DFT results

crystal  symmetry  method  onset of direct absorption at 1 per μm [eV]  theoretical onset above band gap [eV]  onset of direct absorption at 10 per μm [eV]  direct absorption at 589 nm [per μm]  efficiency of an ideal solar cell 0.5 μm thick by direct absorption [%]
La3Mo4O16F  P-1, No. 2  r2SCAN shifted to the HSE06 gap  5.17  0.07  5.40  0.00  0.0
ordered Ba0.75Sr0.25Y2CuO5  Pm, No. 6  r2SCAN shifted to the HSE06 gap  3.75  0.16  3.79  0.00  0.4
Mn(SeO3)2  P2_1/c, No. 14  r2SCAN+U shifted to the HSE06 gap  3.33  0.30  3.76  0.00  2.1
Zn2I3Br  Pmm2  r2SCAN+rVV10 shifted to the HSE06 gap  3.53  0.23  4.64  0.00  1.2
RbK2TlI4  P2/m, No. 10  r2SCAN+rVV10 shifted to the HSE06 gap  4.33  0.07  4.76  0.00  0.0
SrTiGe2O7  C2  r2SCAN shifted to the HSE06 gap  4.94  0.12  5.07  0.00  0.0
CaMgCoF6  P-31c, No. 163  r2SCAN+U shifted to the HSE06 gap  7.78  2.53  8.96  0.00  0.0
Rb2CuCl4·2H2O  P4_2/mnm, No. 136  r2SCAN shifted to the HSE06 gap  3.81  0.38  3.96  0.00  0.2
CsRbCaH4  I4mm  r2SCAN shifted to the HSE06 gap  4.20  0.00  4.54  0.00  0.0
KBe2F5  C2, No. 5  r2SCAN shifted to the HSE06 gap  9.87  0.13  10.96  0.00  0.0
AgSb(PO4)2  P-3  r2SCAN shifted to the HSE06 gap  4.81  0.66  5.21  0.00  0.0
Ba2B2O5  P2_1/c, No. 14  r2SCAN shifted to the HSE06 gap  6.33  0.64  6.80  0.00  0.0
Zn3ScAlO6  R3m, No. 160  r2SCAN shifted to the HSE06 gap  3.92  0.02  5.44  0.00  0.1
SrCaMgSi2O7  P21  r2SCAN shifted to the HSE06 gap  6.88  0.57  7.55  0.00  0.0
C10H9Cl2HgN3  P-1, No. 2  r2SCAN+rVV10 shifted to the HSE06 gap  3.63  0.17  3.77  0.00  0.7
Li2BaCoO4  I-42m, No. 121  r2SCAN+U shifted to the HSE06 gap  2.96  0.21  3.22  0.00  4.6
RaSbO2At  Cmcm, No. 63  r2SCAN+rVV10 shifted to the HSE06 gap  3.73  0.43  4.70  0.00  0.7
Na2NpCl5  Cmcm, No. 63  r2SCAN+rVV10 shifted to the HSE06 gap  3.84  0.07  5.23  0.00  0.2
C10H13N5OS  C2, No. 5  r2SCAN+rVV10 shifted to the HSE06 gap  4.07  0.07  4.09  0.00  0.0
SrPuNbO6  P-31c, No. 163  r2SCAN shifted to the HSE06 gap  3.36  0.15  4.67  0.00  1.2
BiZrTaO6  P-31c, No. 163  r2SCAN shifted to the HSE06 gap  4.10  0.59  4.66  0.00  0.0
C10H14N4O4S  Fdd2, No. 43  r2SCAN+rVV10 shifted to the HSE06 gap  4.08  0.01  4.15  0.00  0.0
Sb(TeO3)Cl  Pnma, No. 62  r2SCAN+rVV10 shifted to the HSE06 gap  4.65  0.17  4.94  0.00  0.0
BiOF  R-3m  r2SCAN shifted to the HSE06 gap  4.84  0.58  5.17  0.00  0.0
BaSr2S3  P-3m1, No. 164  r2SCAN+rVV10 shifted to the HSE06 gap  3.62  0.38  3.80  0.00  0.7
C2H9NO6P2  P-1  r2SCAN+rVV10 shifted to the HSE06 gap  7.94  0.41  8.69  0.00  0.0
RbAgBrCl  Cmcm, No. 63  r2SCAN+rVV10 shifted to the HSE06 gap  3.99  0.83  4.62  0.00  0.1
cotunnite-type PbBr2  Pnma, No. 62  r2SCAN shifted to the HSE06 gap+SOC  3.48  0.09  3.57  0.00  1.3
C12H22N10O8  P-1, No. 2  r2SCAN+rVV10 shifted to the HSE06 gap  3.30  0.33  3.50  0.00  2.0
Fr4KBr5  I4/m  r2SCAN+rVV10 shifted to the HSE06 gap  5.12  0.09  5.96  0.00  0.0
FeScIn2O6  R3  r2SCAN+U shifted to the HSE06 gap  4.05  0.15  4.60  0.00  0.0
C2H8N10  P2_1/c, No. 14  r2SCAN+rVV10 shifted to the HSE06 gap  5.75  0.23  5.81  0.00  0.0